hybrid DFT (HSE06) gives Al at N's lattice site in an m-HfO2(010) stack between TiN(001) electrodes, excess O 3.7 nm⁻² (2.4 Å from the electrode's outer plane at interface 1, at a site bonded to 5 Ti, 9.4×10¹³ per cm²) (remark: one site in one model; the defect moves or rebonds away from this site; includes a wider rearrangement of the stack; a hybrid's energy for a metal is a doubtful reference; not checked against measurements) a formation energy at the electrode's Fermi level (against fcc Al and N2 molecules) of 2.15 eV.